Simulation summary

Within r2SCAN, hexagonal tungsten disilicide (P6_222) (uniaxially strained by +1.6% along [11-20]) is found to have an E_strain of 4.178 meV atom⁻¹ and a uniaxial stress σ (positive in tension) of 6.168 GPa.
Within PET-MAD-S 1.6 (machine-learned potential), Ti2Rh (I4/mmm) (+1% (100) biaxial strain, out-of-plane dimension fixed) is found to have an E_strain of 3.128 meV atom⁻¹ and a mean in-plane stress σ∥ (positive = tensile) of 3.167 GPa.
FeB-type titanium monosilicide (Pnma) (under biaxial strain of +0.5% in the (001) plane) was studied in MACE-MPA-0 (machine-learned potential), where its E_strain equals 0.706 meV atom⁻¹ and its mean in-plane stress σ∥ (positive = tensile) equals 1.515 GPa.
Within optB88-vdW, Ba3Sr4O7 (Immm) (uniaxially strained by -3.6% along [001]) is found to have an E_strain of 9.961 meV atom⁻¹ and a uniaxial stress σ (positive in tension) of -4.642 GPa.